DFT results

Pd6Ge2As in P31m, Pb substituting for Ge, 1 in 12
functional: r2SCAN-L
density of states N(E) averaged over approximately EF ± 0.4 eV: 0.277 states/eV per atom

TiSn3NbS10 in P3m1, neutral S vacancy (site 1 of 10), 45-atom cell
functional: r2SCAN+D3(BJ)
density of states N(E) averaged over approximately EF ± 0.4 eV: 0.229 states/eV per atom

Zr4GaPN2 in P-6m2, neutral P interstitial, 32-atom cell
functional: r2SCAN
density of states N(E) averaged over approximately EF ± 0.4 eV: 0.305 states/eV per atom

Hf4SiP in P4/mcc, V substituting for Hf, 1 in 16
functional: HSE06
density of states N(E) averaged over approximately EF ± 0.4 eV: 0.339 states/eV per atom

In₂Y₆CO in Fm3̄m, cubic, N_O, substituted fraction x = 1/4
functional: r2SCAN
density of states N(E) averaged over approximately EF ± 0.4 eV: 0.377 states/eV per atom

Sc3Te4 in Pbam
functional: HSE12
density of states N(E) averaged over approximately EF ± 0.4 eV: 0.239 states/eV per atom

Pd₃PtFe₁₂ in Im3̄m, cubic, Cd_Pd, substituted fraction x = 1/6
functional: PBEsol
density of states N(E) averaged over approximately EF ± 0.4 eV: 1.149 states/eV per atom
spin polarisation near the Fermi level: -42.32 %
total spin magnetic moment of the cell: 65.37 μ_B
largest atomic spin magnetic moment: 2.679 μ_B

W₃NbS₆Se₂ in Imm2, orthorhombic, vanadium at the tungsten position (next to 6 S), substituted fraction x = 1/6
functional: TPSS
density of states N(E) averaged over approximately EF ± 0.4 eV: 0.356 states/eV per atom

In₃Co₂Zr₃ in P31m, trigonal, neutral Nᵢ, calculated in a cell of 24 atoms
functional: HSE06
density of states N(E) averaged over approximately EF ± 0.4 eV: 0.314 states/eV per atom

NiCeAs in P6̄m2, hexagonal, Al_As, substituted fraction x = 1/8
functional: r2SCAN
remark: doubtful: the cells may be in different spin or electronic states, so their differences needn't come from the stated change
density of states N(E) averaged over approximately EF ± 0.4 eV: 0.908 states/eV per atom
spin polarisation near the Fermi level: 58.97 %
total spin magnetic moment of the cell: 8.332 μ_B
largest atomic spin magnetic moment: 0.864 μ_B

ZnFe₃C in Pm3̄m, cubic, neutral V_C, calculated in a cell of 35 atoms
functional: r2SCAN
density of states N(E) averaged over approximately EF ± 0.4 eV: 0.667 states/eV per atom
spin polarisation near the Fermi level: -52.20 %
total spin magnetic moment of the cell: 51.69 μ_B
largest atomic spin magnetic moment: 2.585 μ_B

SnHfS₃Te in P3m1, trigonal, As_S (site 2 of 3), substituted fraction x = 1/12
functional: rVV10
density of states N(E) averaged over approximately EF ± 0.4 eV: 0.354 states/eV per atom

V2Ru in I4/mmm, neutral Ru vacancy, 27-atom cell
functional: mBEEF
density of states N(E) averaged over approximately EF ± 0.4 eV: 0.810 states/eV per atom

Ti4V2C3N3 in P3m1
functional: HSE06
density of states N(E) averaged over approximately EF ± 0.4 eV: 0.343 states/eV per atom

Al₂Pd₉Nb in P4/mmm, tetragonal
functional: HSE06
density of states N(E) averaged over approximately EF ± 0.4 eV: 0.277 states/eV per atom

AgAu3Cu2Sn2 in Pm, neutral Cu vacancy (next to 1 Ag, 3 Au, 2 Cu and 4 Sn), 32-atom cell
functional: PBEsol
density of states N(E) averaged over approximately EF ± 0.4 eV: 0.335 states/eV per atom